First-principles data

* RbBeF<sub>3</sub> (space group P2<sub>1</sub>2<sub>1</sub>2<sub>1</sub>): PBE magnetic moment 0.00 μB per atom